Calculated properties

Within ωB97M(2) with measured sublimation enthalpies, the reaction Mo(N(CH3)2)4(g) + 24/13 SiH4(g) → Mo(s) + 24/13 SiH3N(CH3)2(g) + 24/13 HN(CH3)2(g) + 4/13 C2H6(g) + 2/13 N2(g) (remark: the same calculation in ωB97M-V missed its lab check) is found to have a ΔH_rxn(298 K) of -2.81 eV.
the reaction Rh(acac)(cod)(g) → Rh(s) + Hacac(g) + 4 C2H2(g) + 3/2 H2(g) (Hacac: acetylacetone (enol), acac: acetylacetonate, cod: 1,5-cyclooctadiene) was studied in ωB97M(2) with measured sublimation enthalpies (remark: the same calculation in ωB97M-V missed its lab check), where its ΔH_rxn(298 K) equals 8.80 eV.
the reaction Ir(hfac)(CO)2(g) + HCOOH(g) → Ir(s) + 2 CF3CHO(g) + 4 CO(g) + 1/2 H2(g) (hfac: hexafluoroacetylacetonate) was studied in CCSD(T) with measured sublimation enthalpies, where its ΔH_rxn(298 K) equals 2.88 eV.
Within ωB97M-V with measured sublimation enthalpies and rev-vdW-DF2's formation energy of the solid, the reaction 2 Ni(iPr-dad)2(g) + 3/2 [AlCl3]2(g) → Ni2Al3(s) + 8 CH3CCH(g) + 8 HCN(g) + 15/2 H2(g) + 9 HCl(g) (iPr-dad: 1,4-diisopropyl-1,4-diazabutadiene) (remark: this method missed its lab check) is found to have a ΔH_rxn(298 K) of 35.31 eV.
the overall reaction W(C6H6)2(g) + 9 CH3OH(g) → W(s) + 9 CO(g) + 12 CH4(g) was studied in ωB97M-V with measured sublimation enthalpies (remark: this method missed its lab check), where its ΔH_rxn(298 K) equals -5.14 eV.
the reaction Ni(Me-amd)2(g) + 15 O3(g) → Ni(s) + 4 CO2(g) + 4 HCN(g) + 15 O2(g) + 7 H2O(g) (Me-amd: N,N'-dimethylacetamidinate) was studied in ωB97M(2) with measured sublimation enthalpies (remark: the same calculation in ωB97M-V missed its lab check), where its ΔH_rxn(298 K) equals -56.23 eV.
Within ωB97M(2) with measured sublimation enthalpies and rev-vdW-DF2's formation energy of the solid, the reaction Ti(CH3)Cl3(g) + 7 SiH3Cl(g) → TiSi2(s) + 5 SiCl2(g) + 10 H2(g) + CH4(g) (remark: the same calculation in ωB97M-V missed its lab check) is found to have a ΔH_rxn(298 K) of 5.37 eV.
the reaction 9/2 [Cu(Me-amd)]2(g) + 9 [Al(CH3)2Cl]2(g) → Cu9Al4(s) + 9 Al(Me-amd)Cl2(g) + 5 Al(CH3)3(g) + 21 CH3(g) (Me-amd: N,N'-dimethylacetamidinate) was studied in CCSD(T) with measured sublimation enthalpies and rev-vdW-DF2's formation energy of the solid, where its ΔH_rxn(298 K) equals 30.37 eV.
the reaction Ni(iPr-dad)2(g) + Al(CH3CH(CH2)CH3)3(g) → NiAl(s) + 2 iPr-dad(g) + 3 CH3C(CH2)CH3(g) + 3/2 H2(g) (iPr-dad: 1,4-diisopropyl-1,4-diazabutadiene) was studied in ωB97M-V with measured sublimation enthalpies and rev-vdW-DF2's formation energy of the solid (remark: this method missed its lab check), where its ΔH_rxn(298 K) equals 0.91 eV.
Within CCSD(T) with measured sublimation enthalpies, the reaction Pt(acac)2(g) + 3/2 SiH4(g) → Pt(s) + 3/2 SiH3OC(CH3)(CHC(CH3)(O))(g) + 1/2 CH3C(CH2)OH(g) + 1/4 C2H4(g) + 1/2 HCHO(g) (acac: acetylacetonate) is found to have a ΔH_rxn(298 K) of -1.46 eV.
Within CCSD(T) with measured sublimation enthalpies, the reaction 1/3 [CuCl]3(g) + 1/6 (CH3)3CNH2(g) → Cu(s) + 1/6 CH3CCH(g) + 1/6 HCN(g) + HCl(g) is found to have a ΔH_rxn(298 K) of 0.87 eV.
Within ωB97M(2) with measured sublimation enthalpies, the reaction Ru(PhEt)(chd)(g) + 1/2 O2(g) → Ru(s) + PhEt(g) + C6H6(g) + H2O(g) (PhEt: ethylbenzene, chd: 1,3-cyclohexadiene) (remark: the same calculation in ωB97M-V missed its lab check) is found to have a ΔH_rxn(298 K) of -2.86 eV.